Within DFT-r2SCAN, InKCs2Br4 (P2/m, monoclinic) is found to have an avg. distance from Br to its 6 NNs of 3.486 Å.
InKRb2I2Br2 (P2/m, monoclinic) was studied in DFT-HSE06, where its avg. distance from Br to its 6 NNs equals 3.540 Å and its avg. distance from I to its 6 NNs equals 3.540 Å.
Cs6H4IBr (C2/m) was studied in DFT-r2SCAN, where its avg. distance from Br to its 6 NNs equals 3.625 Å and its avg. distance from I to its 6 NNs equals 3.748 Å.
CsRb2InBr2Cl2 (P2/m) was studied in DFT-r2SCAN, where its avg. distance from Br to its 6 NNs equals 3.417 Å and its avg. distance from Cl to its 6 NNs equals 3.416 Å.
CsRb2InBrCl3 (Pm) was studied in DFT-r2SCAN, where its avg. distance from Br to its 6 NNs equals 3.430 Å and its avg. distance from Cl to its 6 NNs equals 3.359 Å.
Rb6Cl2I3Br (C2) was studied in DFT-r2SCAN, where its avg. distance from Br to its 6 NNs equals 3.505 Å and its avg. distance from I to its 6 NNs equals 3.630 Å.
Within DFT-r2SCAN, Rb2Cs2I3Br (Cm, monoclinic) is found to have an avg. distance from Br to its 6 NNs of 3.648 Å and an avg. distance from I to its 6 NNs of 3.778 Å.
Rb6Cl2IBr3 (C2) was studied in DFT-r2SCAN, where its avg. distance from Br to its 6 NNs equals 3.463 Å and its avg. distance from I to its 6 NNs equals 3.584 Å.